DFT results

V<sub>2</sub>CrIr<sub>9</sub> [P4/mmm] by r2SCAN => mean Bader charge (V) 1.41 e, mean Bader charge (Cr) 1.15 e, mean Bader charge (Ir) -0.44 e
Hf<sub>2</sub>GaN [P6<sub>3</sub>/mmc] by r2SCAN => mean Bader charge (Hf) 1.56 e, mean Bader charge (Ga) -1.12 e, mean Bader charge (N) -2.00 e
Sr<sub>2</sub>Ni<sub>7</sub> [R-3m] by r2SCAN => mean Bader charge (Sr) 1.24 e, mean Bader charge (Ni) -0.35 e
Nb3NiSi3 [C2/m] by r2SCAN => mean Bader charge (Nb) 0.99 e, mean Bader charge (Ni) -0.95 e, mean Bader charge (Si) -0.68 e
La<sub>3</sub>SnC [Pm-3m] by r2SCAN => mean Bader charge (La) 1.35 e, mean Bader charge (Sn) -2.03 e, mean Bader charge (C) -2.02 e
WMo<sub>2</sub>Se<sub>6</sub> [P3m1] by r²SCAN+rVV10 => mean Bader charge (W) 1.17 e, mean Bader charge (Mo) 1.06 e, mean Bader charge (Se) -0.55 e
Sr2Cu2ThSe5 [C2/m] by r²SCAN+rVV10 => mean Bader charge (Sr) 1.53 e, mean Bader charge (Cu) 0.31 e, mean Bader charge (Th) 2.16 e, mean Bader charge (Se) -1.17 e
Ta<sub>4</sub>AuC<sub>2</sub>S [P-6m2] by r2SCAN => mean Bader charge (Ta) 1.66 e, mean Bader charge (Au) -1.18 e, mean Bader charge (C) -2.05 e, mean Bader charge (S) -1.34 e
C<sub>12</sub>H<sub>18</sub>CdN<sub>10</sub>O<sub>10</sub>P<sub>2</sub> [P-1] by r²SCAN+rVV10 => mean Bader charge (Cd) 1.41 e, mean Bader charge (C) 0.35 e, mean Bader charge (P) 3.87 e, mean Bader charge (O) -1.46 e, mean Bader charge (N) -0.62 e, mean Bader charge (H) 0.42 e
Ca<sub>2</sub>Rh<sub>3</sub>As<sub>4</sub> [Fmmm] by r2SCAN => mean Bader charge (Ca) 1.45 e, mean Bader charge (Rh) -0.43 e, mean Bader charge (As) -0.40 e
SrCaNi2P2 [P-3m1] by r2SCAN => mean Bader charge (Sr) 1.37 e, mean Bader charge (Ca) 1.42 e, mean Bader charge (Ni) -0.27 e, mean Bader charge (P) -1.13 e
Pt<sub>8</sub>Ga<sub>2</sub>Si [C2/m] by r2SCAN => mean Bader charge (Pt) -0.46 e, mean Bader charge (Ga) 0.94 e, mean Bader charge (Si) 1.84 e
YBS<sub>3</sub>O<sub>12</sub> [C2/c] by r2SCAN => mean Bader charge (Y) 2.45 e, mean Bader charge (B) 2.46 e, mean Bader charge (S) 4.13 e, mean Bader charge (O) -1.44 e
CrAl<sub>3</sub> [I4/mmm] by r2SCAN => mean Bader charge (Cr) -0.24 e, mean Bader charge (Al) 0.08 e
Cu<sub>9</sub>Ga<sub>2</sub>Al [P4/mmm] by r2SCAN => mean Bader charge (Cu) -0.23 e, mean Bader charge (Ga) 0.24 e, mean Bader charge (Al) 1.63 e
RbYb(SO<sub>4</sub>)<sub>2</sub> [P2/c] by r2SCAN => mean Bader charge (Rb) 0.92 e, mean Bader charge (Yb) 2.28 e, mean Bader charge (S) 4.08 e, mean Bader charge (O) -1.42 e
Sr<sub>2</sub>Rh<sub>3</sub>PdAs<sub>4</sub> [P-4m2] by r2SCAN => mean Bader charge (Sr) 1.41 e, mean Bader charge (Rh) -0.44 e, mean Bader charge (Pd) -0.31 e, mean Bader charge (As) -0.30 e
SrAg<sub>2</sub>Sb<sub>2</sub> [I4/mmm] by r²SCAN+rVV10 => mean Bader charge (Sr) 1.45 e, mean Bader charge (Ag) -0.15 e, mean Bader charge (Sb) -0.58 e
Ta<sub>5</sub>Al<sub>3</sub>B [P6<sub>3</sub>/mcm] by r2SCAN => mean Bader charge (Ta) 0.42 e, mean Bader charge (Al) -0.17 e, mean Bader charge (B) -1.59 e
VPd<sub>14</sub>Sn [P4/mmm] by r2SCAN => mean Bader charge (V) 1.30 e, mean Bader charge (Pd) -0.16 e, mean Bader charge (Sn) 0.95 e
La<sub>2</sub>Pd<sub>4</sub>AgP<sub>3</sub> [P-4m2] by r2SCAN => mean Bader charge (La) 1.66 e, mean Bader charge (Pd) -0.38 e, mean Bader charge (Ag) -0.06 e, mean Bader charge (P) -0.59 e
Cs<sub>3</sub>Sn<sub>2</sub>GeBr<sub>9</sub> [P-3m1] by r²SCAN+rVV10 => mean Bader charge (Cs) 0.88 e, mean Bader charge (Sn) 1.19 e, mean Bader charge (Ge) 0.98 e, mean Bader charge (Br) -0.67 e
InCo$_{2}$Ho [Pmma] by r2SCAN => mean Bader charge (Ho) 1.45 e, mean Bader charge (Co) -0.41 e, mean Bader charge (In) -0.63 e
MgMnI<sub>4</sub> [R-3m] by r²SCAN+U+rVV10 => mean Bader charge (Mg) 1.68 e, mean Bader charge (Mn) 1.22 e, mean Bader charge (I) -0.72 e
Ca<sub>2</sub>In<sub>9</sub>Ga [P4/mmm] by r2SCAN => mean Bader charge (Ca) 1.30 e, mean Bader charge (In) -0.27 e, mean Bader charge (Ga) -0.14 e
GdNiIn [P-62m] by r2SCAN => mean Bader charge (Gd) 1.41 e, mean Bader charge (Ni) -1.05 e, mean Bader charge (In) -0.36 e
VCrRh6 [P-6m2] by r2SCAN => mean Bader charge (V) 1.28 e, mean Bader charge (Cr) 1.01 e, mean Bader charge (Rh) -0.38 e
Ta<sub>2</sub>RuTe<sub>4</sub> [P-1] by r²SCAN+rVV10 => mean Bader charge (Ru) -0.34 e, mean Bader charge (Ta) 1.19 e, mean Bader charge (Te) -0.51 e
CrCmS3 [Pnma] by r2SCAN => mean Bader charge (Cr) 1.39 e, mean Bader charge (Cm) 1.86 e, mean Bader charge (S) -1.09 e
La2NiPt4Sb3 [P-4m2] by r2SCAN => mean Bader charge (La) 1.65 e, mean Bader charge (Ni) 0.12 e, mean Bader charge (Pt) -1.10 e, mean Bader charge (Sb) 0.32 e
YbFe<sub>2</sub>Al<sub>10</sub> [Cmcm] by r2SCAN => mean Bader charge (Yb) 1.30 e, mean Bader charge (Fe) -3.63 e, mean Bader charge (Al) 0.60 e
Ca<sub>11</sub>AlSb<sub>9</sub> [Iba2] by r²SCAN+rVV10 => mean Bader charge (Ca) 1.39 e, mean Bader charge (Al) 1.43 e, mean Bader charge (Sb) -1.86 e